First-principles data

Compound  Space group  System  Theory  Remark  Ballistic conductance G_b [G₀]  Sharvin conductance per unit area [×10¹⁵ S/m²]  Ballistic conductance per unit area relative to bulk  σ/σ_bulk (same constant τ)
intermetallic OsAl  Pm-3m  suspended 0.83 nm diameter [100]-oriented nanowire, 12 atoms/cell, cell formula Al6Os6, 300 K, I ∥ wire axis  PBEsol + non-self-consistent spin-orbit coupling on rescaled r2SCAN geometries  not checked against measurements; functionals differ widely on its moments; its moments gain little, and may vanish with more k-points  6.86  0.988  0.815  0.434
diplatinum silicide (Pt2Si)  I4/mmm  suspended 0.45 nm diameter [001]-oriented nanowire, 6 atoms/cell, cell formula Pt4Si2, 300 K, I ∥ wire axis  PBEsol on rescaled r2SCAN geometries  not checked against measurements; partly reconstructed from the ideal cut; gapped, so only thermal carriers conduct and the value is very unsure  0.396  0.198  0.198  0.0700